Computed values

With r²SCAN, we obtain for a (001)-oriented surface of Ba2CuO3 [Immm, No. 71] (6.5 Å thin film) a work function of 1.42 eV. With PET-MAD-S 1.6 (machine-learned potential), we obtain for In6Al2P6SbAs [Cm, No. 8] a shear modulus (Hill average) of 31.42 GPa, a Young's modulus (Hill average) of 80.86 GPa, a highest zone-centre vibration of the computed cell of 420.7 cm⁻¹ and an energy of mixing from In3AlP3As and In3AlP3Sb in the Aem2 structure of 3.918 meV/atom.